{"compound": "ordered Hf0.5Ti0.5O2", "space_group": "I4_1/a", "method": "SCAN", "remark": "doubtful: it includes the strain energy of another functional's geometry", "ΔE_mix vs. P42/nmc HfO2 and P42/nmc TiO2 [meV per atom]": -56.08}